Formula, Space group, Case, Functional, Remark, Result
Ru2B3, P63/mmc, r2SCAN structure, LAK + Boltzmann transport with a constant mean free path, the same calculation in r2SCAN missed its lab check; a component's sign depends on the scattering that is assumed, "ordinary Hall coefficient R_0 at 295 K in a weak field parallel to a (negative for electron-like carriers) 3.83 ×10⁻¹⁰ m³/C; low-field ordinary R_H (295 K, H ∥ c) -1.18 ×10⁻¹⁰ m³/C; ordinary ⟨R_H⟩ (295 K, B → 0, orientation average) 2.16 ×10⁻¹⁰ m³/C"
TiO2 in its rutile form, -, "(111) film clamped to the lattice of RhO2, space group C2/m", r2SCAN+rVV10, not checked against measurements; its symmetry isn't settled, total-energy difference (strained minus stress-free cell) 25.4 meV per formula unit; mean in-plane stress σ_∥ (tension positive) -4.6 GPa; in-plane strain ε_a imposed through the basal lattice constant (tensile > 0) -2.44 %; in-plane strain imposed via lattice parameter c (positive = tensile) 4.56 %
"Cl2/θ-TaN(0001), bare Ta termination", -, "coverage 1.12 per nm², reacted: split into 2 × Cl (on Ta), 1 Cl-Cl bond opened", RPBE, "the surface is metastable, as it has a lower form", minimum Cl-Ta distance between adsorbate Cl and surface Ta 2.50 Å
adsorbate-free Ru(0001), -, "O atom (in C5H7CuO2; bonded to C, and to Ru of the surface) of the adsorbed product of the step Cu(acac)2 → Cu(acac)* + acac*, coverage 0.99 per nm²", PBEsol ΔSCF on r2SCAN+rVV10 geometries, "its lab check passed, but had no case like this; the product may have lower forms", "E_B(O 1s) (E_F = 0, calibrated to one experimental line) 530.88 eV"